Task: estimate the r²SCAN result for AgAuHfZr [P4mm].
Answer: bulk modulus B_0 133 GPa

Q: What does r2SCAN+rVV10 give for CH3Cl3Te [P21/c]?
A: The bulk modulus B_0 is 12 GPa.

Q: What does r²SCAN give for Cu5Sc4Zr [P4/mmm]?
A: The bulk modulus B_0 is 101 GPa.

Q: What does r²SCAN give for As4CoIr3La2 [P-4m2]?
A: The bulk modulus B_0 is 145 GPa.

Q: What does r²SCAN give for LuPd3 [Pm-3m]?
A: The bulk modulus B_0 is 149 GPa.

Q: What does r2SCAN+U give for F5NiSr [P21/c]?
A: The bulk modulus B_0 is 46 GPa.

Q: What does r²SCAN give for Ag7NbO24S6 [R-3]?
A: The bulk modulus B_0 is 47 GPa.

In experiments on SnS (alpha), the bulk modulus is 36.6 GPa.
Q: What does r2SCAN+rVV10 give for tin(II) sulfide (SnS) [Cmc21]?
A: The bulk modulus B_0 is 29 GPa.

Task: estimate the r²SCAN result for ErGe2Ru2 [I4/mmm].
Answer: bulk modulus B_0 152 GPa

Task: estimate the r²SCAN result for Nb5Si4 [P41212].
Answer: bulk modulus B_0 195 GPa

Task: estimate the r²SCAN result for GeTiY [I4/mmm].
Answer: bulk modulus B_0 90 GPa

Q: What does r²SCAN give for CaS4Sc2 [Fd-3m]?
A: The bulk modulus B_0 is 69 GPa.